Formula & Space group & Case & Theory & Remark & Result \\
\hline
Nb2VC2 & C2/m & - & r2SCAN & - & density 7.13 g/cm³; energy above competing phases 68 meV/atom; cohesive energy 7.13 eV/atom; states at Fermi level 0.43 per eV per atom \\
monoclinic Hg1 Nb2 O9 Pb3 & Cm & - & DD-r2SCANH with spin-orbit coupling & - & calculated band gap 3.2 eV \\
tetragonal Pt4 Ta1 & I4/m & - & r2SCAN+rVV10 & - & energy of formation -0.6 eV/atom \\
tetragonal Fe3 Ni2 & P4/mmm & (001) slab & r2SCAN & - & surface energy 2.5 J/m2 \\
Cd2ZnO3 & Imm2 & - & a search for surface states (r2SCAN) & may differ on a face or cut of like energy & calculated reach of empty surface states into the gap 0.00 eV; calculated reach of filled surface states into the gap 0.06 eV; calculated part of the gap that surface states fill 0.06 eV \\
monoclinic AgC6O2N2H5S & P21/c & - & r2SCAN & - & electronic permittivity by r2SCAN 3.52 \\
orthorhombic Ru1 Sc3 Si3 & Pnma & - & r2SCAN & - & mean energy of a set of vacancies 2.29 eV \\
hexagonal Pd1 Pr1 Zn1 & P-62m & - & r2SCAN & - & energy of formation -0.7 eV/atom \\